DFT results

Q: What does transition-state theory on optB88-vdW//r2SCAN+rVV10 give for the reaction Hf(OtBu)4 → Hf(OtBu)3* + OtBu* (Hf(OtBu)4 = tetrakis(tert-butoxo)hafnium) at a full inhibitor layer of pyridine (bound by pyridine → C5H4N* + ½ H2; 4.7 per nm²) on bare Cu(111) (1.48 nm² cell, gas at 10 Pa) (remark: not checked against measurements; a surface atom is drawn up, over an unknown barrier; from a constrained structure, not a true saddle; the final products' energy is unknown; with estimated vibrations)?
A: The log10 of the net rate per site in s⁻¹, ignoring competing reactions (150 °C) is -37.4, the log10 of the net rate per site in s⁻¹, ignoring competing reactions (250 °C) is -31.1 and the log10 of the net rate per site in s⁻¹, ignoring competing reactions (350 °C) is -26.8.

Task: estimate the transition-state theory on rev-vdW-DF2//r2SCAN+rVV10 result for the reaction [C6H17N2Si]* + Ti(NMe2)4 → NMe2* + [C6H17N2Si]Ti(NMe2)3* (Ti(NMe2)4 = tetrakis(dimethylamido)titanium) at a full inhibitor layer of bis(dimethylamino)dimethylsilane (bound by SiMe2(NMe2)2 → SiC6H17N2* + ½ H2; 1.9 per nm²), less one molecule per cell, on bare Ru(0001) (1.57 nm² cell, gas at 10 Pa) (remark: not checked against measurements; from a constrained structure, not a true saddle; the final products' energy is unknown; with estimated vibrations).
Answer: log10 of the net rate per site in s⁻¹, ignoring competing reactions (150 °C) -25.1, log10 of the net rate per site in s⁻¹, ignoring competing reactions (250 °C) -21.6 and log10 of the net rate per site in s⁻¹, ignoring competing reactions (350 °C) -19.2

Q: What does transition-state theory on rev-vdW-DF2//r2SCAN+rVV10 give for the reaction O-H* + IMe → O* and (IMe·H)* (IMe = 1,3-dimethylimidazol-2-ylidene) on amorphous SiO₂ surface with an OH density of 4.1 nm⁻² (1.45 nm² cell, gas at 10 Pa) (remark: this method missed its lab check on sticking probabilities; no saddle was found; one patch of a glass that a learned potential made; the product can fall back, so it assumes a further step that takes 1 s; the reference surface relaxed to a lower form; the slab has a lower form)?
A: The log10 of the net rate per site in s⁻¹, ignoring competing reactions (150 °C) is 4.4, the log10 of the net rate per site in s⁻¹, ignoring competing reactions (250 °C) is 4.4, the log10 of the net rate per site in s⁻¹, ignoring competing reactions (350 °C) is 3.2 and the log10 of the net rate per site in s⁻¹, ignoring competing reactions (450 °C) is 0.9.

Q: What does transition-state theory on r2SCAN+rVV10 give for the reaction MoCl5 → MoCl4* + Cl* at a full inhibitor layer of 2,2,6,6-tetramethyl-3,5-heptanedione (enol) (bound by Hthd → C11H19O2* + ½ H2; 1.3 per nm²), less one molecule per cell, on bare (110) face of molybdenum (1.54 nm² cell, gas at 10 Pa) (remark: not checked against measurements; an upper limit; with estimated vibrations)?
A: The log10 of the net rate per site in s⁻¹, ignoring competing reactions (250 °C) is 4.1, the log10 of the net rate per site in s⁻¹, ignoring competing reactions (400 °C) is 4.1 and the log10 of the net rate per site in s⁻¹, ignoring competing reactions (550 °C) is 4.0.

Task: estimate the transition-state theory on rev-vdW-DF2//r2SCAN+rVV10 result for the reaction C4H10O3P* + H2 → BuPO3H2 + H* at a full inhibitor layer of butylphosphonic acid (bound by BuPO3H2 + OH* → PC4H10O3* + H2O; 4.5 per nm²) on hydroxylated monoclinic ZrO₂(1̄11) with 4.5 bridging OH nm⁻² (1.33 nm² cell, gas at 10 Pa) (remark: r2SCAN+rVV10 missed its lab check on layers' densities and losses; an unconfirmed saddle; other bonds change too; the reference surface relaxed to a lower form; the saddle may be that of another motion; with estimated vibrations).
Answer: log10 of the net rate per site in s⁻¹, ignoring competing reactions (150 °C) -28.9, log10 of the net rate per site in s⁻¹, ignoring competing reactions (250 °C) -22.8, log10 of the net rate per site in s⁻¹, ignoring competing reactions (350 °C) -18.7 and log10 of the net rate per site in s⁻¹, ignoring competing reactions (450 °C) -15.7

Task: estimate the transition-state theory on r2SCAN+rVV10 result for the reaction O-H* + SiH4 → O-SiH3* + H2 on amorphous Si₂N₂O slab bearing NH₂ (1.7 nm⁻²), OH (3.4 nm⁻²) and NH (3.4 nm⁻²) (1.18 nm² cell, gas at 10 Pa) (remark: this method missed its lab check on sticking probabilities; its edge-sharing tetrahedra may be unusually reactive; one patch of a glass that a learned potential made; the slab has a lower form).
Answer: log10 of the net rate per site in s⁻¹, ignoring competing reactions (150 °C) -11.0, log10 of the net rate per site in s⁻¹, ignoring competing reactions (250 °C) -8.6, log10 of the net rate per site in s⁻¹, ignoring competing reactions (350 °C) -6.9 and log10 of the net rate per site in s⁻¹, ignoring competing reactions (450 °C) -5.7

Task: estimate the transition-state theory on HSE06-D3(BJ)//r2SCAN+rVV10 result for the reaction O-H* + HfI4 → O-HfI3* + HI at a full inhibitor layer of butanethiol (bound by BuSH + OH* → C4H9S* + H2O; 3.3 per nm²), less one molecule per cell, on amorphous HfO2 with 6.7 OH per nm² (1.19 nm² cell, gas at 10 Pa) (remark: not checked against measurements; an unconfirmed saddle; one patch of a glass that a learned potential made; the separated products may be too high; with estimated vibrations).
Answer: log10 of the net rate per site in s⁻¹, ignoring competing reactions (150 °C) 1.0, log10 of the net rate per site in s⁻¹, ignoring competing reactions (250 °C) 3.5 and log10 of the net rate per site in s⁻¹, ignoring competing reactions (350 °C) 3.9

Q: What does transition-state theory on rev-vdW-DF2//r2SCAN+rVV10 give for the reaction Mo(CO)6 → Mo(CO)5* + CO* at a full inhibitor layer of 2,2,6,6-tetramethyl-3,5-heptanedione (enol) (bound by Hthd → C11H19O2* + ½ H2; 1.3 per nm²), less one molecule per cell, on bare (110) face of tungsten (1.48 nm² cell, gas at 10 Pa) (remark: not checked against measurements; an upper limit; with estimated vibrations)?
A: The log10 of the net rate per site in s⁻¹, ignoring competing reactions (150 °C) is 4.2, the log10 of the net rate per site in s⁻¹, ignoring competing reactions (250 °C) is 4.2 and the log10 of the net rate per site in s⁻¹, ignoring competing reactions (350 °C) is 4.1.

Task: estimate the transition-state theory on rev-vdW-DF2//r2SCAN+rVV10 result for the reaction [C2H5O]* + HfCl4 → Cl* + [C2H5O]HfCl3 at a full inhibitor layer of ethanol (bound by EtOH + OH* → C2H5O* + H2O; 5.6 per nm²), less one molecule per cell, on Cu₂O(100) surface bearing 5.6 bridging OH groups per nm², representing the native oxide of copper (1.43 nm² cell, gas at 10 Pa) (remark: not checked against measurements; from a constrained structure, not a true saddle; in the adsorbed product the ligand only bridges to the surface; other bonds change too; with estimated vibrations).
Answer: log10 of the net rate per site in s⁻¹, ignoring competing reactions (150 °C) -2.6, log10 of the net rate per site in s⁻¹, ignoring competing reactions (250 °C) -2.2 and log10 of the net rate per site in s⁻¹, ignoring competing reactions (350 °C) -1.9

Q: What does transition-state theory on ωB97M-V//r2SCAN+rVV10 give for the reaction C6H5FN* + H* → FC6H4NH2 at a full inhibitor layer of FC6H4NH2 (bound by FC6H4NH2 + OH* → C6H5NF* + H2O; 3.6 per nm²) on amorphous Al2O3 with 7.2 OH per nm² (1.11 nm² cell) (remark: r2SCAN+rVV10 missed its lab check on layers' densities and losses; one patch of a glass that a learned potential made; the loss may only thin the layer; the slab has a lower form)?
A: The log10 of the net rate per site in s⁻¹, ignoring competing reactions (150 °C) is 2.8, the log10 of the net rate per site in s⁻¹, ignoring competing reactions (250 °C) is 5.3, the log10 of the net rate per site in s⁻¹, ignoring competing reactions (350 °C) is 6.6 and the log10 of the net rate per site in s⁻¹, ignoring competing reactions (450 °C) is 7.4.

Task: estimate the transition-state theory on HSE06-D3(BJ)//r2SCAN+rVV10 result for the reaction Ru(EtCp)2 → C14H17Ru* + H* (by C-H scission, and then H2O leaves to the gas, taking the surface's OH with it; Ru(EtCp)2 = bis(ethylcyclopentadienyl)ruthenium) on wurtzite CoO(0001) with 5.7 bridging OH per nm² (a model of cobalt's native oxide) (1.40 nm² cell, gas at 10 Pa) (remark: r2SCAN+rVV10 missed its lab check on sticking probabilities; an approximate top, which may be no true saddle; an upper limit; other bonds change too).
Answer: log10 of the net rate per site in s⁻¹, ignoring competing reactions (150 °C) -5.3, log10 of the net rate per site in s⁻¹, ignoring competing reactions (250 °C) -3.8, log10 of the net rate per site in s⁻¹, ignoring competing reactions (350 °C) -2.7 and log10 of the net rate per site in s⁻¹, ignoring competing reactions (450 °C) -1.9

Q: What does transition-state theory on r2SCAN+rVV10 give for the reaction HfCl4 → HfCl3* + Cl* at a full inhibitor layer of (dimethylamino)trimethylsilane (bound by SiMe3(NMe2) → SiC5H14N* + ½ H2; 1.8 per nm²) on bare Pt(111) (1.67 nm² cell, gas at 10 Pa) (remark: not checked against measurements; from a constrained structure, not a true saddle; the inhibitors move aside, over an unknown barrier; the product can fall back, so it assumes a further step that takes 1 s; the top may be a constrained point on the way into the layer; with estimated vibrations)?
A: The log10 of the net rate per site in s⁻¹, ignoring competing reactions (150 °C) is -0.4, the log10 of the net rate per site in s⁻¹, ignoring competing reactions (250 °C) is -0.7 and the log10 of the net rate per site in s⁻¹, ignoring competing reactions (350 °C) is -2.2.

Task: estimate the transition-state theory on rev-vdW-DF2//r2SCAN+rVV10 result for the reaction AsH3 → AsH2* + H* (with the H going to the surface's N, opening one of the surface's Si-N bonds) on a-Si₃N₄ with 4.3 NH₂/nm² and 4.3 NH/nm² (1.16 nm² cell, gas at 10 Pa) (remark: this method missed its lab check on sticking probabilities; its edge-sharing tetrahedra may be unusually reactive; one patch of a glass that a learned potential made; the product can fall back, so it assumes a further step that takes 1 s; the slab has a lower form).
Answer: log10 of the net rate per site in s⁻¹, ignoring competing reactions (150 °C) -12.3, log10 of the net rate per site in s⁻¹, ignoring competing reactions (250 °C) -12.1, log10 of the net rate per site in s⁻¹, ignoring competing reactions (350 °C) -12.0 and log10 of the net rate per site in s⁻¹, ignoring competing reactions (450 °C) -11.9

Q: What does transition-state theory on HSE06-D3(BJ)//r2SCAN+rVV10 give for the reaction O-[C5H13O2Si]* + HfCl4 → O-HfCl3* + [C5H13O2Si]Cl at a full inhibitor layer of trimethoxy(propyl)silane (bound by Si(nPr)(OMe)3 + H* → SiC5H13O2* + CH4O; 1.6 per nm²) on amorphous Ta₂O₅ surface with an OH density of 4.7 nm⁻² (1.27 nm² cell, gas at 10 Pa) (remark: not checked against measurements; one patch of a glass that a learned potential made; the slab has a lower form; with estimated vibrations)?
A: The log10 of the net rate per site in s⁻¹, ignoring competing reactions (150 °C) is -10.8, the log10 of the net rate per site in s⁻¹, ignoring competing reactions (250 °C) is -6.2 and the log10 of the net rate per site in s⁻¹, ignoring competing reactions (350 °C) is -3.3.

Task: estimate the transition-state theory on rev-vdW-DF2//r2SCAN+rVV10 result for the reaction Ru(tmm)(CO)3 → Ru(tmm)(CO)2* + CO (Ru(tmm)(CO)3 = tricarbonyl(trimethylenemethane)ruthenium) at a full inhibitor layer of 3-hexyne (bound by hexyne + H* → C6H11*; 2.7 per nm²), less one molecule per cell, on amorphous TiO₂ surface with an OH density of 4.1 nm⁻² (1.46 nm² cell, gas at 10 Pa) (remark: not checked against measurements; an unconfirmed saddle; one patch of a glass that a learned potential made; the separated products may be too high; with estimated vibrations).
Answer: log10 of the net rate per site in s⁻¹, ignoring competing reactions (150 °C) -14.5, log10 of the net rate per site in s⁻¹, ignoring competing reactions (250 °C) -11.9 and log10 of the net rate per site in s⁻¹, ignoring competing reactions (350 °C) -10.1

Q: What does transition-state theory on r2SCAN+rVV10 give for the reaction AsH3 → AsH2* + H* on bare Si(100), with buckled dimers (p(2×2)) (1.18 nm² cell, gas at 10 Pa) (remark: this method missed its lab check on sticking probabilities; a by-product's leaving isn't counted; a lower path may exist)?
A: The log10 of the net rate per site in s⁻¹, ignoring competing reactions (150 °C) is 4.5, the log10 of the net rate per site in s⁻¹, ignoring competing reactions (250 °C) is 4.4, the log10 of the net rate per site in s⁻¹, ignoring competing reactions (350 °C) is 4.4 and the log10 of the net rate per site in s⁻¹, ignoring competing reactions (450 °C) is 4.1.